| crystal | symmetry | theory | result |
|---|---|---|---|
| YAlGe2 | I4/mmm | DFT-r2SCAN | mean Bader charge (Y) 1.64 e; mean Bader charge (Al) 1.52 e; mean Bader charge (Ge) -1.58 e |
| tetragonal AlTiHf2 | P4/mmm | DFT-r2SCAN | mean Bader charge (Hf) 0.22 e; mean Bader charge (Ti) 0.60 e; mean Bader charge (Al) -1.05 e |